AgO₄PtRh (space group No. 74) by r²SCAN → rms displacement of Ag along the a axis at 298 K 0.110 Å, b-axis RMS displacement of Ag at 298 K 0.099 Å, 298 K rms displacement ⟨u_c²⟩^(1/2) of silver atoms 0.106 Å, rms displacement of Pt along the a axis at 298 K 0.064 Å, b-axis RMS displacement of Pt at 298 K 0.058 Å, 298 K rms displacement ⟨u_c²⟩^(1/2) of platinum atoms 0.063 Å
Zn2SnSiN4 (space group I-4) by r²SCAN → 298 K rms displacement ⟨u_c²⟩^(1/2) of zinc atoms 0.073 Å, root-mean-square displacement of zinc perpendicular to the c axis at 298 K 0.070 Å, 298 K rms displacement ⟨u_c²⟩^(1/2) of tin atoms 0.057 Å, root-mean-square displacement of tin perpendicular to the c axis at 298 K 0.059 Å, 298 K rms displacement ⟨u_c²⟩^(1/2) of silicon atoms 0.054 Å, root-mean-square displacement of silicon perpendicular to the c axis at 298 K 0.056 Å
O₆Se₂Si (space group No. 14) by r²SCAN → rms displacement of O along the a axis at 298 K 0.083 Å, b-axis RMS displacement of O at 298 K 0.091 Å, 298 K rms displacement ⟨u_c²⟩^(1/2) of oxygen atoms 0.091 Å
CLa₂O₇Si (space group No. 2) by r²SCAN → rms displacement of C along the a axis at 298 K 0.081 Å, b-axis RMS displacement of C at 298 K 0.076 Å, 298 K rms displacement ⟨u_c²⟩^(1/2) of carbon atoms 0.083 Å, rms displacement of O along the a axis at 298 K 0.095 Å, b-axis RMS displacement of O at 298 K 0.096 Å, 298 K rms displacement ⟨u_c²⟩^(1/2) of oxygen atoms 0.101 Å
CSi₃ (space group No. 115) by r²SCAN → 298 K rms displacement ⟨u_c²⟩^(1/2) of silicon atoms 0.065 Å, root-mean-square displacement of silicon perpendicular to the c axis at 298 K 0.069 Å, 298 K rms displacement ⟨u_c²⟩^(1/2) of carbon atoms 0.069 Å, root-mean-square displacement of carbon perpendicular to the c axis at 298 K 0.070 Å
δ-aluminium oxyhydroxide (space group No. 31) by r²SCAN → rms displacement of H along the a axis at 298 K 0.130 Å, b-axis RMS displacement of H at 298 K 0.108 Å, 298 K rms displacement ⟨u_c²⟩^(1/2) of hydrogen atoms 0.111 Å
FH₃KO₄P (space group No. 14) by r²SCAN → rms displacement of K along the a axis at 298 K 0.161 Å, b-axis RMS displacement of K at 298 K 0.176 Å, 298 K rms displacement ⟨u_c²⟩^(1/2) of potassium atoms 0.157 Å, rms displacement of H along the a axis at 298 K 0.183 Å, b-axis RMS displacement of H at 298 K 0.169 Å, 298 K rms displacement ⟨u_c²⟩^(1/2) of hydrogen atoms 0.179 Å
Ba₂S₃Zn (space group No. 62) by r²SCAN+rVV10 → rms displacement of S along the a axis at 298 K 0.098 Å, b-axis RMS displacement of S at 298 K 0.097 Å, 298 K rms displacement ⟨u_c²⟩^(1/2) of sulfur atoms 0.096 Å
Ca₂O₄Pt (space group No. 65) by r²SCAN → rms displacement of Ca along the a axis at 298 K 0.083 Å, b-axis RMS displacement of Ca at 298 K 0.089 Å, 298 K rms displacement ⟨u_c²⟩^(1/2) of calcium atoms 0.070 Å, rms displacement of Pt along the a axis at 298 K 0.068 Å, b-axis RMS displacement of Pt at 298 K 0.059 Å, 298 K rms displacement ⟨u_c²⟩^(1/2) of platinum atoms 0.050 Å
MoPO4 (space group Cmcm) by r²SCAN+U → rms displacement of Mo along the a axis at 298 K 0.060 Å, b-axis RMS displacement of Mo at 298 K 0.063 Å, 298 K rms displacement ⟨u_c²⟩^(1/2) of molybdenum atoms 0.058 Å, rms displacement of P along the a axis at 298 K 0.057 Å, b-axis RMS displacement of P at 298 K 0.060 Å, 298 K rms displacement ⟨u_c²⟩^(1/2) of phosphorus atoms 0.067 Å
AuNi₂Sn₄ (space group No. 166) by r²SCAN → 298 K rms displacement ⟨u_c²⟩^(1/2) of nickel atoms 0.080 Å, root-mean-square displacement of nickel perpendicular to the c axis at 298 K 0.090 Å, 298 K rms displacement ⟨u_c²⟩^(1/2) of gold atoms 0.075 Å, root-mean-square displacement of gold perpendicular to the c axis at 298 K 0.104 Å, 298 K rms displacement ⟨u_c²⟩^(1/2) of tin atoms 0.088 Å, root-mean-square displacement of tin perpendicular to the c axis at 298 K 0.084 Å
MnVF5 (space group C2/c) by r²SCAN+U → rms displacement of F along the a axis at 298 K 0.138 Å, b-axis RMS displacement of F at 298 K 0.134 Å, 298 K rms displacement ⟨u_c²⟩^(1/2) of fluorine atoms 0.148 Å